Calculated properties

Calculations on Mg on La's site in SrLaAgSe2S in Cmcm with r2SCAN+rVV10 with HSE06 band edges (remark: further charges may be stable) yield an acceptor ionization energy (0/-1) of 0.33 eV and an Ec − ε(0/-1) of 1.98 eV.

With r2SCAN+U, we obtain for VSr2O4(100) surface in Pna21 (top layer O, then SrO, from the bulk band edges) (remark: The ionisation energy lies outside the usual range, so it may be wrong) an E_vac − E_VBM of 3.33 eV.